With r²SCAN-D4//ωB97X-D3(BJ), we obtain for dissociative electron attachment to gas-phase CuCl(OH2) yielding Cl⁻ and Cu(OH2) (remark: not checked against measurements) an E_th (thermochemical, 0 K) of 1.21 eV. Calculations on dissociative electron attachment to gas-phase PFCl2 yielding F⁻ and PCl2 with CCSD(T)//ωB97X-D3(BJ) (remark: not checked against measurements) yield an E_th (thermochemical, 0 K) of 1.65 eV. With r²SCAN-D4//ωB97X-D3(BJ), we obtain for the gas-phase dissociative ionization e⁻ + PH2(vinyl) → PH2⁺ + C2H3 + 2 e⁻ (remark: not checked against measurements) an E_th (thermochemical, 0 K) of 13.31 eV. Calculations on dissociative electron attachment to gas-phase TaO2F yielding O⁻ and TaOF with ωB97M-V//ωB97X-D3(BJ) (remark: not checked against measurements; spin-contaminated) yield an E_th (thermochemical, 0 K) of 5.19 eV. Calculations on the gas-phase dissociative electron attachment e⁻ + As(NMe2)3 → As(NMe2)2⁻ + NMe2 with B2GP-PLYP-D3(BJ)//ωB97X-D3(BJ) (remark: not checked against measurements) yield an E_th (thermochemical, 0 K) of 1.66 eV. Calculations on the gas-phase dissociative ionization e⁻ + SiMe(NMe2)2 → Si(NMe2)2 + CH3⁺ + 2 e⁻ with CCSD(T)//ωB97X-D3(BJ) (remark: not checked against measurements) yield an E_th (thermochemical, 0 K) of 11.50 eV. Calculations on CoCl2⁻ formation from gaseous CoCl2(NH3) by electron-induced dipolar dissociation with loss of NH3⁺ with r²SCAN-D4//ωB97X-D3(BJ) (remark: not checked against measurements) yield an E_th (thermochemical, 0 K) of 8.51 eV. Calculations on the gas-phase dissociative electron attachment e⁻ + IrMeCl2 → IrMeCl + Cl⁻ with r²SCAN-D4//ωB97X-D3(BJ) (remark: not checked against measurements; a ground state's spin is unsure) yield an E_th (thermochemical, 0 K) of 0.35 eV. With r²SCAN-D4//ωB97X-D3(BJ), we obtain for the gas-phase ion-pair formation e⁻ + HfCp2(NH2)2 → HfCp(NH2)2⁺ + Cp⁻ + e⁻ (remark: not checked against measurements) an E_th (thermochemical, 0 K) of 7.65 eV. With B2GP-PLYP-D3(BJ)//ωB97X-D3(BJ), we obtain for the gas-phase dissociative electron attachment e⁻ + Si(NH2)(NMe2)3 → Si(NH2)(NMe2)2⁻ + NMe2 (remark: not checked against measurements) an E_th (thermochemical, 0 K) of 3.33 eV. Calculations on the gas-phase electron–GaHI collision process yielding the GaI⁺ fragment ion, a neutral H atom and 2 free electrons with PBE0-D3(BJ)//ωB97X-D3(BJ) (remark: not checked against measurements) yield an E_th (thermochemical, 0 K) of 10.08 eV. Calculations on the gas-phase dissociative ionization e⁻ + TaO2F → TaOF⁺ + O + 2 e⁻ with r²SCAN-D4//ωB97X-D3(BJ) (remark: not checked against measurements) yield an E_th (thermochemical, 0 K) of 15.02 eV. Calculations on the gas-phase dissociative ionization e⁻ + InHEt2 → InHEt⁺ + C2H5 + 2 e⁻ with r²SCAN-D4//ωB97X-D3(BJ) (remark: not checked against measurements) yield an E_th (thermochemical, 0 K) of 8.37 eV. Calculations on the gas-phase electron–AlH2 collision process yielding the AlH⁺ fragment ion, a neutral H atom and 2 free electrons with r²SCAN-D4//ωB97X-D3(BJ) (remark: not checked against measurements) yield an E_th (thermochemical, 0 K) of 10.32 eV. Calculations on the gas-phase dissociative electron attachment e⁻ + Bi(NMe2)2 → Bi(NMe2) + NMe2⁻ with ωB97M-V//ωB97X-D3(BJ) (remark: not checked against measurements; a ground state's spin is unsure) yield an E_th (thermochemical, 0 K) of 0.97 eV. Calculations on the gas-phase dissociative electron attachment e⁻ + TaCl(OMe) → Ta(OMe) + Cl⁻ with PBE0-D3(BJ)//ωB97X-D3(BJ) (remark: not checked against measurements; a ground state's spin is unsure) yield an E_th (thermochemical, 0 K) of 1.90 eV. Calculations on the gas-phase dissociative ionization e⁻ + GeCl2(OMe) → GeCl2 + OCH3⁺ (rearranged) + 2 e⁻ with ωB97M-V//ωB97X-D3(BJ) (remark: not checked against measurements) yield an E_th (thermochemical, 0 K) of 8.76 eV. With r²SCAN-D4//ωB97X-D3(BJ), we obtain for the gas-phase dissociative electron attachment e⁻ + NClBr → NBr⁻ (as loosely held pieces) + Cl (remark: not checked against measurements) an E_th (thermochemical, 0 K) of 0.97 eV. With PBE0-D3(BJ)//ωB97X-D3(BJ), we obtain for dissociative electron attachment to gas-phase SiH3O yielding O⁻ and SiH3 (parent molecule: siloxy radical) (remark: not checked against measurements) an E_th (thermochemical, 0 K) of 3.11 eV. Calculations on the gas-phase ion-pair formation e⁻ + Y(OMe) → Y⁺ + OCH3⁻ + e⁻ with ωB97M-V//ωB97X-D3(BJ) (remark: not checked against measurements; a ground state's spin is unsure; spin-contaminated) yield an E_th (thermochemical, 0 K) of 9.77 eV. With ωB97M-V//ωB97X-D3(BJ), we obtain for the gas-phase dissociative electron attachment e⁻ + Ta(NtBu)(OH) → Ta(NtBu) + OH⁻ (remark: not checked against measurements; spin-contaminated) an E_th (thermochemical, 0 K) of 3.42 eV. With r²SCAN-D4//ωB97X-D3(BJ), we obtain for the gas-phase dissociative electron attachment e⁻ + TiCp(OMe)3 → Ti(OMe)3 + Cp⁻ (remark: not checked against measurements) an E_th (thermochemical, 0 K) of 1.39 eV. With r²SCAN-D4//ωB97X-D3(BJ), we obtain for the gas-phase ion-pair formation e⁻ + MoCl2(NCMe)2 → MoCl(NCMe)2⁺ + Cl⁻ + e⁻ (NCMe: acetonitrile) (remark: not checked against measurements) an E_th (thermochemical, 0 K) of 6.10 eV. Calculations on the gas-phase electron–GaCl(NH2)2 collision process yielding the Ga(NH2)2⁺ fragment ion, a neutral Cl atom and 2 free electrons with ωB97M-V//ωB97X-D3(BJ) (remark: not checked against measurements) yield an E_th (thermochemical, 0 K) of 11.16 eV. With r²SCAN-D4//ωB97X-D3(BJ), we obtain for the gas-phase dissociative electron attachment e⁻ + ZnEt(SH) → ZnEt⁻ + SH (remark: not checked against measurements) an E_th (thermochemical, 0 K) of 2.90 eV. With r²SCAN-D4//ωB97X-D3(BJ), we obtain for the gas-phase ion-pair formation e⁻ + BCl(OH2) → B(OH2)⁺ + Cl⁻ + e⁻ (remark: not checked against measurements) an E_th (thermochemical, 0 K) of 7.92 eV. With PBE0-D3(BJ)//ωB97X-D3(BJ), we obtain for the gas-phase electron–AuBr2 collision process yielding the AuBr⁺ fragment ion, a neutral Br atom and 2 free electrons (remark: not checked against measurements) an E_th (thermochemical, 0 K) of 12.08 eV. Calculations on the gas-phase dissociative electron attachment e⁻ + SiH3(StBu) → SiH2(StBu) + H⁻ with CCSD(T)//ωB97X-D3(BJ) (remark: not checked against measurements) yield an E_th (thermochemical, 0 K) of 3.07 eV. With ωB97M-V//ωB97X-D3(BJ), we obtain for the gas-phase dissociative ionization e⁻ + AuS → Au + S⁺ + 2 e⁻ (remark: not checked against measurements; includes a large, rough spin-orbit shift) an E_th (thermochemical, 0 K) of 13.04 eV. Calculations on the gas-phase ion-pair formation e⁻ + CH2OMe → OCH3⁺ (rearranged) + CH2⁻ + e⁻ (parent molecule: methoxymethyl radical) with CCSD(T)//ωB97X-D3(BJ) (remark: not checked against measurements) yield an E_th (thermochemical, 0 K) of 10.65 eV. Calculations on the gas-phase dissociative electron attachment e⁻ + RhMe(CO) → Rh(CO) + CH3⁻ with r²SCAN-D4//ωB97X-D3(BJ) (remark: not checked against measurements) yield an E_th (thermochemical, 0 K) of 2.50 eV. With B2GP-PLYP-D3(BJ)//ωB97X-D3(BJ), we obtain for the gas-phase dissociative electron attachment e⁻ + MoCl(PMe3) → MoCl⁻ + PMe3 (remark: not checked against measurements; a ground state's spin is unsure) an E_th (thermochemical, 0 K) of 0.71 eV.